Simulation summary

Compound	Symmetry	Method	Result	measured
AlAsO4	Cmcm	r2SCAN shifted to the HSE06 gap	long-wavelength limit of the optical refractive index n∞ 1.76; optical permittivity ε_opt 3.10; optical constant n at 589 nm 1.78; zero-frequency electronic birefringence Δn(0) 0.028; birefringence (λ = 589 nm) 0.026; Abbe value 60	AlAsO4 (trigonal, P3121): refractive index = 1.596 (at 589.6 nm)
Pr4O3I4	Pmm2	r2SCAN+rVV10 shifted to the HSE06 gap	long-wavelength limit of the optical refractive index n∞ 2.43; optical permittivity ε_opt 5.91; optical constant n at 589 nm 2.23; zero-frequency electronic birefringence Δn(0) 0.187; birefringence (λ = 589 nm) 0.731; photon energy at which the direct absorption coefficient reaches 1 μm⁻¹ 1.68 eV	-
RhMnGeO6	P42nm	r2SCAN+U shifted to the HSE06 gap	long-wavelength limit of the optical refractive index n∞ 3.01; optical permittivity ε_opt 9.06; optical constant n at 589 nm 2.12; zero-frequency electronic birefringence Δn(0) 0.236; birefringence (λ = 589 nm) 0.759; photon energy at which the direct absorption coefficient reaches 1 μm⁻¹ 1.50 eV	-
lithium silver aluminum telluride (LiAgAl2Te4)	I-4	r2SCAN+rVV10 shifted to the HSE06 gap	long-wavelength limit of the optical refractive index n∞ 2.57; optical permittivity ε_opt 6.58; optical constant n at 589 nm 2.79; zero-frequency electronic birefringence Δn(0) 0.013; birefringence (λ = 589 nm) 0.007; Abbe value 8.4	-
Ca3Cu3As4O16	P21/c	r2SCAN shifted to the HSE06 gap	long-wavelength limit of the optical refractive index n∞ 1.76; optical permittivity ε_opt 3.08; optical constant n at 589 nm 1.78; zero-frequency electronic birefringence Δn(0) 0.071; birefringence (λ = 589 nm) 0.081; Abbe value 35	-
C12H20BPSi	P21	r2SCAN+rVV10 shifted to the HSE06 gap	long-wavelength limit of the optical refractive index n∞ 1.73; optical permittivity ε_opt 2.99; optical constant n at 589 nm 1.76; zero-frequency electronic birefringence Δn(0) 0.167; birefringence (λ = 589 nm) 0.187; Abbe value 34	-
C13H9ClO4	P21	r2SCAN+rVV10 shifted to the HSE06 gap	long-wavelength limit of the optical refractive index n∞ 1.91; optical permittivity ε_opt 3.65; optical constant n at 589 nm 2.05; zero-frequency electronic birefringence Δn(0) 0.296; birefringence (λ = 589 nm) 0.430; Abbe value 6.3	-
AgRhBr4	C2/m	r2SCAN+rVV10 shifted to the HSE06 gap	long-wavelength limit of the optical refractive index n∞ 2.51; optical permittivity ε_opt 6.32; optical constant n at 589 nm 3.14; zero-frequency electronic birefringence Δn(0) 0.124; birefringence (λ = 589 nm) 0.854; photon energy at which the direct absorption coefficient reaches 1 μm⁻¹ 1.98 eV	-
BaSb2Te4	Cmcm	r2SCAN+rVV10 shifted to the HSE06 gap	long-wavelength limit of the optical refractive index n∞ 4.88; optical permittivity ε_opt 23.8; optical constant n at 589 nm 4.94; zero-frequency electronic birefringence Δn(0) 0.903; birefringence (λ = 589 nm) 2.292; photon energy at which the direct absorption coefficient reaches 1 μm⁻¹ 0.58 eV	-
MgN2H6I2	C2/m	r2SCAN+rVV10 shifted to the HSE06 gap	long-wavelength limit of the optical refractive index n∞ 1.81; optical permittivity ε_opt 3.29; optical constant n at 589 nm 1.85; zero-frequency electronic birefringence Δn(0) 0.072; birefringence (λ = 589 nm) 0.078; Abbe value 30	-
RaSr2P2	P-3m1	r2SCAN+rVV10 shifted to the HSE06 gap	long-wavelength limit of the optical refractive index n∞ 2.48; optical permittivity ε_opt 6.17; optical constant n at 589 nm 2.90; zero-frequency electronic birefringence Δn(0) 0.054; birefringence (λ = 589 nm) 0.004; photon energy at which the direct absorption coefficient reaches 1 μm⁻¹ 2.15 eV	-
C13H15O4P	P21	r2SCAN+rVV10 shifted to the HSE06 gap	long-wavelength limit of the optical refractive index n∞ 1.78; optical permittivity ε_opt 3.17; optical constant n at 589 nm 1.84; zero-frequency electronic birefringence Δn(0) 0.378; birefringence (λ = 589 nm) 0.448; Abbe value 17	-
lithium magnesium tin arsenide (Li3Mg5SnAs3)	R3m	r2SCAN shifted to the HSE06 gap	long-wavelength limit of the optical refractive index n∞ 2.98; optical permittivity ε_opt 8.87; optical constant n at 589 nm 3.55; zero-frequency electronic birefringence Δn(0) 0.055; birefringence (λ = 589 nm) 0.171; photon energy at which the direct absorption coefficient reaches 1 μm⁻¹ 1.87 eV	-
C10H13BiI2O2	C2/c	r2SCAN+rVV10 shifted to the HSE06 gap	long-wavelength limit of the optical refractive index n∞ 1.95; optical permittivity ε_opt 3.81; optical constant n at 589 nm 2.04; zero-frequency electronic birefringence Δn(0) 0.218; birefringence (λ = 589 nm) 0.298; Abbe value 14	-
MgGaON	Pca21	r2SCAN shifted to the HSE06 gap	long-wavelength limit of the optical refractive index n∞ 1.95; optical permittivity ε_opt 3.81; optical constant n at 589 nm 2.00; zero-frequency electronic birefringence Δn(0) 0.050; birefringence (λ = 589 nm) 0.061; Abbe value 25	-
thallium bismuth vanadium chloride (TlBiVCl6)	P-31c	r2SCAN+U+rVV10 shifted to the HSE06 gap	long-wavelength limit of the optical refractive index n∞ 1.95; optical permittivity ε_opt 3.80; optical constant n at 589 nm 2.01; zero-frequency electronic birefringence Δn(0) 0.035; birefringence (λ = 589 nm) 0.040; Abbe value 19	-
AgInAs2O7	C2/c	r2SCAN shifted to the HSE06 gap	long-wavelength limit of the optical refractive index n∞ 1.81; optical permittivity ε_opt 3.29; optical constant n at 589 nm 1.84; zero-frequency electronic birefringence Δn(0) 0.031; birefringence (λ = 589 nm) 0.032; Abbe value 37	-
C8H8N2O3	P-1	r2SCAN+rVV10 shifted to the HSE06 gap	long-wavelength limit of the optical refractive index n∞ 1.80; optical permittivity ε_opt 3.24; optical constant n at 589 nm 1.86; zero-frequency electronic birefringence Δn(0) 0.543; birefringence (λ = 589 nm) 0.637; Abbe value 16	-
titanium vanadium oxide (TiV3O9)	Cc	r2SCAN+U shifted to the HSE06 gap	long-wavelength limit of the optical refractive index n∞ 2.26; optical permittivity ε_opt 5.11; optical constant n at 589 nm 2.93; zero-frequency electronic birefringence Δn(0) 0.120; birefringence (λ = 589 nm) 0.613; photon energy at which the direct absorption coefficient reaches 1 μm⁻¹ 1.74 eV	-
lanthanum yttrium titanium oxide (La3YTi4O14)	R-3m	r2SCAN shifted to the HSE06 gap	long-wavelength limit of the optical refractive index n∞ 2.21; optical permittivity ε_opt 4.90; optical constant n at 589 nm 2.29; zero-frequency electronic birefringence Δn(0) 0.000; birefringence (λ = 589 nm) 0.001; Abbe value 23	-
silver gallium sulfide (AgGa5S8)	P-42m	r2SCAN shifted to the HSE06 gap	long-wavelength limit of the optical refractive index n∞ 2.36; optical permittivity ε_opt 5.56; optical constant n at 589 nm 2.48; zero-frequency electronic birefringence Δn(0) 0.048; birefringence (λ = 589 nm) 0.056; photon energy at which the direct absorption coefficient reaches 1 μm⁻¹ 2.67 eV	-
α-BeI2	-	r2SCAN+rVV10 shifted to the HSE06 gap	long-wavelength limit of the optical refractive index n∞ 1.99; optical permittivity ε_opt 3.95; optical constant n at 589 nm 2.04; zero-frequency electronic birefringence Δn(0) 0.072; birefringence (λ = 589 nm) 0.079; Abbe value 28	refractive index = 1.988 (orthorhombic, at 589 nm, greatest principal value)
CsLaSnI6	P312	r2SCAN+rVV10 shifted to the HSE06 gap	long-wavelength limit of the optical refractive index n∞ 2.04; optical permittivity ε_opt 4.15; optical constant n at 589 nm 2.15; zero-frequency electronic birefringence Δn(0) 0.038; birefringence (λ = 589 nm) 0.064; Abbe value 11	-
magnesium iron oxide (MgFe2O4)	C2/m	r2SCAN+U shifted to the HSE06 gap	long-wavelength limit of the optical refractive index n∞ 2.09; optical permittivity ε_opt 4.36; optical constant n at 589 nm 2.17; zero-frequency electronic birefringence Δn(0) 0.250; birefringence (λ = 589 nm) 0.300; Abbe value 16	MgFe2O4 (magnesioferrite, Fd-3m): refractive index = 2.39 (at 589 nm)
C10H13Cl3S2Se	P-1	r2SCAN+rVV10 shifted to the HSE06 gap	long-wavelength limit of the optical refractive index n∞ 1.88; optical permittivity ε_opt 3.53; optical constant n at 589 nm 1.93; zero-frequency electronic birefringence Δn(0) 0.224; birefringence (λ = 589 nm) 0.255; Abbe value 22	-
calcium hafnium oxide (CaHfO3)	Cmcm	r2SCAN shifted to the HSE06 gap	long-wavelength limit of the optical refractive index n∞ 1.95; optical permittivity ε_opt 3.82; optical constant n at 589 nm 1.99; zero-frequency electronic birefringence Δn(0) 0.014; birefringence (λ = 589 nm) 0.016; Abbe value 44	-
TlV2SbO8	Pnma	r2SCAN shifted to the HSE06 gap	long-wavelength limit of the optical refractive index n∞ 2.05; optical permittivity ε_opt 4.18; optical constant n at 589 nm 2.11; zero-frequency electronic birefringence Δn(0) 0.066; birefringence (λ = 589 nm) 0.071; Abbe value 22	-
Ge2TeS2	Cc	r2SCAN+rVV10 shifted to the HSE06 gap	long-wavelength limit of the optical refractive index n∞ 2.60; optical permittivity ε_opt 6.73; optical constant n at 589 nm 3.04; zero-frequency electronic birefringence Δn(0) 0.387; birefringence (λ = 589 nm) 0.733; photon energy at which the direct absorption coefficient reaches 1 μm⁻¹ 2.26 eV	-
strontium gadolinium gold telluride (SrGdAuTe3)	Cmcm	r2SCAN+rVV10 shifted to the HSE06 gap	long-wavelength limit of the optical refractive index n∞ 3.03; optical permittivity ε_opt 9.20; optical constant n at 589 nm 3.57; zero-frequency electronic birefringence Δn(0) 0.039; birefringence (λ = 589 nm) 0.194; photon energy at which the direct absorption coefficient reaches 1 μm⁻¹ 1.49 eV	-
PbC4O4	I41/amd	r2SCAN shifted to the HSE06 gap	long-wavelength limit of the optical refractive index n∞ 1.81; optical permittivity ε_opt 3.27; optical constant n at 589 nm 1.85; zero-frequency electronic birefringence Δn(0) 0.353; birefringence (λ = 589 nm) 0.394; Abbe value 26	-
calcium manganese oxide (CaMn2O4)	Fddd	r2SCAN+U shifted to the HSE06 gap	long-wavelength limit of the optical refractive index n∞ 2.04; optical permittivity ε_opt 4.16; optical constant n at 589 nm 2.10; zero-frequency electronic birefringence Δn(0) 0.317; birefringence (λ = 589 nm) 0.353; Abbe value 25	CaMn2O4 (marokite, Pbcm): refractive index = 2.42 (single crystal, at 589 nm, middle principal value, approximate value)
yttrium chromium neptunium oxide (YCrNpO6)	P-31c	r2SCAN shifted to the HSE06 gap	long-wavelength limit of the optical refractive index n∞ 2.20; optical permittivity ε_opt 4.82; optical constant n at 589 nm 2.30; zero-frequency electronic birefringence Δn(0) 0.239; birefringence (λ = 589 nm) 0.296; Abbe value 14	-